We ran LAK on Pt2Si [I4/mmm] (remark: not checked against measurements) and found that its G/A (ballistic) across (001) is 0.978 ×10¹⁵ S/m², its G/A (ballistic) across (100) is 0.498 ×10¹⁵ S/m², its G/A (ballistic) across (110) is 0.542 ×10¹⁵ S/m², its G/A (ballistic) across (101) is 0.695 ×10¹⁵ S/m², its G/A (ballistic) across (111) is 0.626 ×10¹⁵ S/m² and its orientation-averaged ballistic conductance per unit area is 0.689 ×10¹⁵ S/m². We ran LAK on Al4Ca [I4/mmm] (r2SCAN structure) and found that its G/A (ballistic) across (001) is 0.253 ×10¹⁵ S/m², its G/A (ballistic) across (100) is 0.437 ×10¹⁵ S/m², its G/A (ballistic) across (110) is 0.440 ×10¹⁵ S/m², its G/A (ballistic) across (101) is 0.416 ×10¹⁵ S/m² and its G/A (ballistic) across (111) is 0.430 ×10¹⁵ S/m². When orthorhombic GaPd2La [Pnma] (r2SCAN-relaxed structure, c < b < a) is calculated with DFT (PBEsol), the G/A (ballistic) across (001) is 0.276 ×10¹⁵ S/m², the G/A (ballistic) across (100) is 0.275 ×10¹⁵ S/m², the G/A (ballistic) across (010) is 0.335 ×10¹⁵ S/m², the G/A (ballistic) across (110) is 0.315 ×10¹⁵ S/m², the G/A (ballistic) across (101) is 0.281 ×10¹⁵ S/m² and the G/A (ballistic) across (011) is 0.307 ×10¹⁵ S/m². We ran DFT (PBEsol) on L10 ZnPd (r2SCAN-relaxed structure) and found that its G/A (ballistic) across (001) is 0.925 ×10¹⁵ S/m², its G/A (ballistic) across (100) is 0.623 ×10¹⁵ S/m², its G/A (ballistic) across (110) is 0.533 ×10¹⁵ S/m², its G/A (ballistic) across (101) is 0.698 ×10¹⁵ S/m² and its G/A (ballistic) across (111) is 0.660 ×10¹⁵ S/m². When tetragonal Pd2LaSi2 [I4/mmm] is calculated with HSE06 hybrid DFT (remark: not checked against measurements), the G/A (ballistic) across (001) is 0.737 ×10¹⁵ S/m², the G/A (ballistic) across (100) is 0.522 ×10¹⁵ S/m², the G/A (ballistic) across (110) is 0.507 ×10¹⁵ S/m², the G/A (ballistic) across (101) is 0.581 ×10¹⁵ S/m², the G/A (ballistic) across (111) is 0.540 ×10¹⁵ S/m² and the orientation-averaged ballistic conductance per unit area is 0.612 ×10¹⁵ S/m². We ran HSE06 hybrid DFT on tetragonal Al3Os2 [I4/mmm] (remark: not checked against measurements) and found that its G/A (ballistic) across (001) is 0.223 ×10¹⁵ S/m², its G/A (ballistic) across (100) is 0.483 ×10¹⁵ S/m², its G/A (ballistic) across (110) is 0.504 ×10¹⁵ S/m², its G/A (ballistic) across (101) is 0.475 ×10¹⁵ S/m², its G/A (ballistic) across (111) is 0.500 ×10¹⁵ S/m² and its orientation-averaged ballistic conductance per unit area is 0.424 ×10¹⁵ S/m². When orthorhombic Nb2B3 [Cmcm] (r²SCAN geometry, c < a < b setting) is calculated with HSE06 hybrid DFT, the G/A (ballistic) across (001) is 0.799 ×10¹⁵ S/m², the G/A (ballistic) across (100) is 0.707 ×10¹⁵ S/m², the G/A (ballistic) across (010) is 0.548 ×10¹⁵ S/m², the G/A (ballistic) across (110) is 0.704 ×10¹⁵ S/m², the G/A (ballistic) across (101) is 0.727 ×10¹⁵ S/m² and the G/A (ballistic) across (011) is 0.795 ×10¹⁵ S/m². When tetragonal Ga4Ca [I4/mmm] (r2SCAN-relaxed structure) is calculated with HSE06 hybrid DFT, the G/A (ballistic) across (001) is 0.191 ×10¹⁵ S/m², the G/A (ballistic) across (100) is 0.425 ×10¹⁵ S/m², the G/A (ballistic) across (110) is 0.410 ×10¹⁵ S/m², the G/A (ballistic) across (101) is 0.399 ×10¹⁵ S/m² and the G/A (ballistic) across (111) is 0.397 ×10¹⁵ S/m². When hexagonal IrAl3 [P6_3/mmc] (r2SCAN-relaxed structure) is calculated with HSE06 hybrid DFT, the G/A (ballistic) across (0001) is 0.322 ×10¹⁵ S/m², the G/A (ballistic) across (10-10) is 0.228 ×10¹⁵ S/m², the G/A (ballistic) across (11-20) is 0.230 ×10¹⁵ S/m² and the G/A (ballistic) across (10-11) is 0.248 ×10¹⁵ S/m². We ran r2SCAN meta-GGA on orthorhombic CdMg [Pmma] (relaxed using the r2SCAN functional, b the shortest axis and c the longest) and found that its G/A (ballistic) across (111) is 0.605 ×10¹⁵ S/m². We ran LAK on tetragonal Al2Pd2La [P4/nmm] (r2SCAN-relaxed structure) and found that its G/A (ballistic) across (001) is 0.270 ×10¹⁵ S/m², its G/A (ballistic) across (100) is 0.722 ×10¹⁵ S/m², its G/A (ballistic) across (110) is 0.690 ×10¹⁵ S/m², its G/A (ballistic) across (101) is 0.674 ×10¹⁵ S/m² and its G/A (ballistic) across (111) is 0.664 ×10¹⁵ S/m². When orthorhombic Rh5Ge3 [Pbam] (r²SCAN geometry, c < a < b setting) is calculated with r²SCAN + spin-orbit coupling, the G/A (ballistic) across (001) is 0.391 ×10¹⁵ S/m², the G/A (ballistic) across (100) is 0.361 ×10¹⁵ S/m², the G/A (ballistic) across (010) is 0.255 ×10¹⁵ S/m², the G/A (ballistic) across (110) is 0.340 ×10¹⁵ S/m², the G/A (ballistic) across (101) is 0.382 ×10¹⁵ S/m² and the G/A (ballistic) across (011) is 0.381 ×10¹⁵ S/m². When tetragonal In5IrLa [P4/mmm] (r2SCAN-relaxed structure) is calculated with HSE06 hybrid DFT, the G/A (ballistic) across (001) is 0.310 ×10¹⁵ S/m², the G/A (ballistic) across (100) is 0.400 ×10¹⁵ S/m², the G/A (ballistic) across (110) is 0.434 ×10¹⁵ S/m², the G/A (ballistic) across (101) is 0.393 ×10¹⁵ S/m² and the G/A (ballistic) across (111) is 0.418 ×10¹⁵ S/m². When D022 Ni3V (r2SCAN-relaxed structure) is calculated with DFT (PBEsol), the G/A (ballistic) across (001) is 0.645 ×10¹⁵ S/m², the G/A (ballistic) across (100) is 0.613 ×10¹⁵ S/m², the G/A (ballistic) across (110) is 0.651 ×10¹⁵ S/m², the G/A (ballistic) across (101) is 0.615 ×10¹⁵ S/m² and the G/A (ballistic) across (111) is 0.651 ×10¹⁵ S/m². When L12 ZrIr3 [Pm-3m] is calculated with LAK (remark: not checked against measurements), the G/A (ballistic) across (001) is 0.873 ×10¹⁵ S/m², the G/A (ballistic) across (110) is 0.846 ×10¹⁵ S/m², the G/A (ballistic) across (111) is 0.856 ×10¹⁵ S/m² and the orientation-averaged ballistic conductance per unit area is 0.859 ×10¹⁵ S/m². When thiospinel Ir2CuS4 (r2SCAN-relaxed structure) is calculated with DFT (PBEsol), the G/A (ballistic) across (001) is 0.300 ×10¹⁵ S/m², the G/A (ballistic) across (110) is 0.310 ×10¹⁵ S/m² and the G/A (ballistic) across (111) is 0.299 ×10¹⁵ S/m².